Computed values

[r2SCAN] Al₃BC in P6₃cm, #185: shear modulus μ = 140 GPa, E = 321 GPa
[r2SCAN] LiMgTi2TaC2O3 in R3m: mean atomic volume = 10.0 Å3/atom